Simulation summary

According to r²SCAN, tantalum dioxide bromide (TaO2Br) in P6/mmm has a heat of formation of -2.46 eV/atom. According to HSE, Sr2PdO3 in Immm has a HSE06 Fermi surface complexity factor for electrons of 8.5, an effective mass m* of electrons along the axis of smallest mass from the HSE06 hybrid functional of 0.18 m₀, a HSE06 electron effective mass along the heaviest direction of 14.36 m₀, a minimum vertical separation between the two lowest conduction bands near the CBM (HSE06) of 2.63 eV, an assured n-type complexity factor calculated with the HSE06 hybrid functional of 6.1 and an assured electron DOS mass mde calculated with the HSE06 hybrid functional of 1.65 m₀.